Computed values

When a surface O atom (bonded to 2 H and Zn; donating 2 H bonds to O; 0.6 Å above the adsorbate-free surface's top heavy atom) beside reacted SiMe3Cl (split into C3H9Si (on O) and Cl (on Zn)) on hydroxylated wurtzite ZnO(0001), with 5.6 bridging OH per nm² (coverage 0.92 per nm²) is calculated with r2SCAN ΔSCF on r2SCAN+rVV10 geometries (remark: its lab check passed, but had no case like this; the slab has an unscreened polarization field; other products may be lower), the final-state (screening) part of the O 1s shift (relative to the substrate's own line) is 1.69 eV.